At the a collision-limit estimate on ωB97M-V//PBE0-D3(BJ) with Lindemann falloff level, the gas-phase reaction SiCl2F2 → SiClF2 + Cl (remark: not checked against measurements) shows a log10 of an upper bound on the rate constant in s⁻¹ (300 °C, in 100 Pa of N2) of -27.7.
According to a collision-limit estimate on PBE0-D3(BJ) with Lindemann falloff, the gas-phase reaction CH3CH2I → C2H5 + I (remark: not checked against measurements) has a log10 of an upper bound on the rate constant in s⁻¹ (300 °C, in 100 Pa of N2) of -5.4.
At the a collision-limit estimate on PBE0-D3(BJ) with Lindemann falloff level, the gas-phase reaction CH3C(O)CHCCH2 → CH2CCHCO + CH3 (remark: not checked against measurements) shows a log10 of an upper bound on the rate constant in s⁻¹ (300 °C, in 100 Pa of N2) of -13.5.
At the a collision-limit estimate on PBE0-D3(BJ) with Lindemann falloff level, the gas-phase reaction Al(N(CH3)2)2(CH3) → Al(N(CH3)2)2 + CH3 (remark: not checked against measurements) shows a log10 of an upper bound on the rate constant in s⁻¹ (300 °C, in 100 Pa of N2) of -13.0.